DFT results

crystal & space group & case & method & work function φ [eV] \\
\hline
CeRh3B2 & P6/mmm & (11-21) surface & r2SCAN & 3.86 \\
MoZn5 & No. 65 & (151) surface & r2SCAN & 4.31 \\
HfZrCuSi4 & No. 63 & (171) surface & r2SCAN & 4.40 \\
Zn5Al7 & No. 25 & (110) surface & r2SCAN & 4.07 \\
Be26SbSe27 & F-43m & (110) surface & r2SCAN & 5.10 \\
MgIrIn & No. 47 & (101) surface & r2SCAN & 4.24 \\
MgZnSn & No. 186 & (10-10) surface & r2SCAN & 3.49 \\
CaNiAl9 & No. 194 & (10-10) surface, no spin & r2SCAN & 3.20 \\
TbNi2Si2 & No. 139 & (105) surface, no spin & r2SCAN & 3.88 \\
ZrNb5C4 & No. 12 & (11-1) surface & r2SCAN & 3.35 \\
InSn6Te8 & No. 148 & (0001) surface & r2SCAN+rVV10 & 5.15 \\
VIr3 & Pm-3m & (221) surface & PBEsol & 4.94 \\
WOs3 & No. 194 & (0001) surface & r2SCAN & 4.99 \\
BaGdO2 & R-3m & (01-12) surface & r2SCAN & 2.67 \\
Ta2B & No. 87 & (112) surface & r2SCAN & 3.45 \\
HfZr5N3 & No. 65 & (391) surface & r2SCAN & 3.12 \\
Sc2Ta2C3 & No. 12 & (001) surface & r2SCAN & 3.74 \\
Cr3Ni12Zn & No. 123 & (114) surface & r2SCAN & 4.87 \\
Ba3MoN3 & No. 148 & (2-1-13) surface & r2SCAN & 2.41 \\
HfGaGe & No. 63 & (021) surface & r2SCAN+rVV10 & 4.25 \\
ScC & No. 62 & (010) surface & r2SCAN & 3.71 \\
ZrMoN & No. 129 & (001) surface & PBEsol & 2.89 \\
CuPtSbS2 & No. 36 & (010) surface & r2SCAN & 4.92 \\
Mg2FeIr5B2 & No. 127 & (110) surface & r2SCAN & 4.32 \\
MgPd2 & Pnma & (001) surface & r2SCAN & 4.08 \\
Ti2Cu & No. 139 & (110) surface & r2SCAN & 4.00 \\
HfTa2B4 & No. 71 & (107) surface & r2SCAN & 4.57 \\
La2Al17 & No. 166 & (01-12) surface & r2SCAN & 3.89 \\
Nb2Mo3Ga3 & No. 193 & (11-20) surface & r2SCAN & 4.54 \\
β-LuAlB4 & - & (001) surface & r2SCAN+rVV10 & 3.48 \\
CaTi2O4 & No. 63 & (130) surface & PBEsol & 1.62 \\
Sc2Ta3Ge4 & No. 62 & (111) surface & r2SCAN & 4.21 \\